According to ωB97X-D3(BJ), gaseous IrMeF⁻ (singlet, rearranged, anion of: fluoro(methyl)iridium) (remark: a ground state's spin is unsure) has a Hirshfeld charge q(Ir) of -0.18 e and a Hirshfeld charge q(F) of -0.44 e.